DFT results

- In3AlN2P2 (space group P3m1), neutral aluminum-on-phosphorus antisite defect (next to 4 In), 32-atom cell, from the pure elements: MACE-MPA-0 (machine-learned potential) E_f 1.97 eV
- Fe3Co (space group P4/nmm), neutral vacancy on the iron sublattice (site 2 of 3), 32-atom cell, Co-rich: DFT (PBEsol) E_f 2.07 eV
- NaBa2Ta3O9 (space group P-3m1), neutral vacancy on the barium sublattice, 30-atom cell, from the pure elements: MACE-MPA-0 (machine-learned potential) E_f 1.44 eV
- Au3Sb2 (space group P21/c), neutral antimony-on-gold antisite defect (4-fold site), 30-atom cell, Sb-rich: r2SCAN meta-GGA (remark: doubtful: it includes the strain energy of another functional's geometry) E_f 0.85 eV
- ordered AlAs0.2Sb0.8 (space group I-4), neutral aluminum-on-antimony antisite defect, 40-atom cell, from the pure elements: PET-OMat-S (machine-learned potential) E_f 2.29 eV
- Rb2Li2ZrTe4 (space group C2), neutral zirconium-on-lithium antisite defect (site 2 of 2), 36-atom cell, from the pure elements: r2SCAN meta-GGA E_f 1.42 eV
- Ti3AuN (space group Pm-3m), neutral Au vacancy, 35-atom cell, from the pure elements: r2SCAN+rVV10 (remark: doubtful: it includes the strain energy of another functional's geometry) E_f 4.64 eV
- SrPtGa (space group P-6m2), neutral interstitial carbon atom, 24-atom cell, from the pure elements: SevenNet-0 (machine-learned potential) E_f 1.36 eV
- WMo3Se3Te5 (space group P1), neutral Se vacancy (site 3 of 3), 24-atom cell, from the pure elements: HSE06 hybrid DFT (remark: doubtful: it includes the strain energy of another functional's geometry) E_f 3.46 eV
- Ta2MoGe2Si4 (space group C2), neutral vacancy on the silicon sublattice (next to 2 Ge, 3 Mo, 3 Si and 2 Ta), 27-atom cell, from the pure elements: DFT (PBEsol) E_f 1.75 eV
- WSTe, neutral W-on-Te antisite in a sheet, 48-atom cell, from the pure elements: r2SCAN+rVV10 E_f 5.08 eV
- HfRu2FeC (space group P4/mmm), neutral Ru vacancy, 30-atom cell, from the pure elements: rSCAN (remark: doubtful: it includes the strain energy of another functional's geometry) E_f 0.90 eV
- lithium manganese(III) oxide (space group Fddd), neutral lithium-on-manganese antisite defect, 32-atom cell, from the pure elements: HSE06 hybrid DFT (remark: doubtful: it includes the strain energy of another functional's geometry) E_f 1.95 eV
- Cd3S2Te (space group Cm), neutral vacancy on the sulfur sublattice (site 1 of 4), 36-atom cell, from the pure elements: DFT (PBEsol) E_f 2.78 eV
- MgHfPtPd (space group F-43m), neutral Hf-on-Pt antisite, 32-atom cell, from the pure elements: revTPSS (remark: doubtful: it includes the strain energy of another functional's geometry) E_f 3.51 eV
- Hf10PtSb5 (space group C2), neutral vacancy on the antimony sublattice (next to 10 Hf), 32-atom cell, from the pure elements: HSE06 hybrid DFT (remark: doubtful: it includes the strain energy of another functional's geometry) E_f 4.32 eV
- Hf2Zr2S5Se3 (space group P3m1), neutral S vacancy (site 2 of 5), 36-atom cell, from the pure elements: r2SCAN+D3(BJ) E_f 4.45 eV
- NiIn2Te4 (space group I-4), neutral tellurium-on-indium antisite defect (site 1 of 2), 35-atom cell, from the pure elements: AM05 (remark: doubtful: it includes the strain energy of another functional's geometry) E_f 1.15 eV
- Ga2AlN3 (space group P-4m2), neutral interstitial hydrogen atom, 48-atom cell, from the pure elements: DFT (PBEsol) E_f 2.83 eV
- palladium ditelluride (space group Pnma), neutral vacancy on the tellurium sublattice (site 2 of 2), 24-atom cell, Te-rich: r2SCAN meta-GGA E_f 1.11 eV
- TaNb2MoS8 (space group Pmm2), neutral S vacancy (site 2 of 4), 24-atom cell, from the pure elements: r2SCAN+D3(BJ) E_f 2.63 eV
- CdHg2Zn2Te5 (space group Cm), neutral vacancy on the tellurium sublattice (site 4 of 5), 30-atom cell, from the pure elements: mBEEF (remark: doubtful: it includes the strain energy of another functional's geometry) E_f 1.84 eV
- Pb2Sn3HgTe6 (space group P-1), neutral vacancy on the tellurium sublattice (next to 2 Hg, 1 Pb and 3 Sn), 36-atom cell, from the pure elements: r2SCAN meta-GGA E_f 0.51 eV
- MnPt7 (space group I4/mmm), neutral interstitial oxygen atom, 32-atom cell, Mn-rich: r2SCAN meta-GGA E_f 1.01 eV
- AgTlRhF6 (space group P312), neutral Tl interstitial, 27-atom cell, from the pure elements: DFT (PBEsol) E_f -1.62 eV
- SrAg9Zn3 (space group P-1), neutral vacancy on the silver sublattice (14-fold site), 26-atom cell, from the pure elements: HSE06 hybrid DFT (remark: doubtful: it includes the strain energy of another functional's geometry) E_f 0.65 eV
- In7GaPAs7 (space group P1), neutral vacancy on the arsenic sublattice (site 2 of 7), 32-atom cell, from the pure elements: vdW-DF-cx (remark: doubtful: it includes the strain energy of another functional's geometry) E_f 2.29 eV
- Cr2Co (space group I4/mmm), neutral vacancy on the chromium sublattice, 27-atom cell, Co-rich: DFT (PBEsol) E_f 2.79 eV
- Y3Sc2In3N8 (space group C2/m), neutral vacancy on the indium sublattice (site 1 of 2), 32-atom cell, from the pure elements: HSE06 hybrid DFT (remark: doubtful: it includes the strain energy of another functional's geometry) E_f 6.25 eV
- Pt2Pd8Sn (space group P-1), neutral vacancy on the platinum sublattice, 33-atom cell, from the pure elements: PET-MAD-S 1.6 (machine-learned potential) E_f 1.45 eV
- Rb2CuBr3 (space group Pnma), neutral Br vacancy (site 2 of 3), 48-atom cell, from the pure elements: DFT-LDA (remark: doubtful: it includes the strain energy of another functional's geometry) E_f 4.29 eV
- MgZrPd (space group P31m), neutral interstitial boron atom, 27-atom cell, from the pure elements: DFT (PBEsol) E_f -0.07 eV